{"formula": "GeSi₅", "sg": "Cmc2₁", "case": "neutral Si-on-Ge antisite defect, Ge-rich limit, 36-atom supercell", "xc": "PBEsol", "remark": "doubtful: it includes the strain energy of another functional's geometry", "E_f [eV]": -0.19}